Computed values

With HSE06 on r2SCAN geometries, we obtain for a Ga atom (bonded to 4 O; 3.66 Å from the defect) at an O vacancy holding one H (charge +1; as H on metal; the missing O was bonded to 1 In, 1 Ga and 2 Zn; nearest metals Zn at 1.7 Å, Zn at 1.9 Å, Ga at 2.2 Å, In at 2.5 Å and Zn at 3.1 Å) in low-density a-InGaZnO4 model with ρ = 4.75 g·cm⁻³ (remark: such values missed their lab check; a learned potential made the glass; the sign means little, as η is near 1) a quadrupole coupling C_Q of ⁷¹Ga of -29.4 MHz.